Computed values

| Compound | Space group | System | Functional | Magnetization M [μB/atom] |
|---|---|---|---|---|
| Ir3Fe | P4/mmm | +2.4% equibiaxial strain in (110) | DFT-PBEsol | 0.0 |